We ran r2SCAN on Y<sub>3</sub>RuO<sub>6</sub> [R-3] (at 600 kelvin) and found that its frequency below which heat is carried (50%) is 66 cm-1 and its frequency below which heat is carried (90%) is 183 cm-1. When conduction electrons in Sc<sub>2</sub>Ir<sub>5</sub>SiB<sub>2</sub> [P4/mbm] is calculated with HSE06+SOC, the Seebeck coefficient at 600 K (doping 1e+18 per cm³) is -31 μV/K, the Seebeck coefficient at 600 K (doping 1e+19 per cm³) is -31 μV/K, the Seebeck coefficient at 600 K (doping 1e+20 per cm³) is -30 μV/K and the Seebeck coefficient at 600 K (doping 1e+21 per cm³) is -25 μV/K.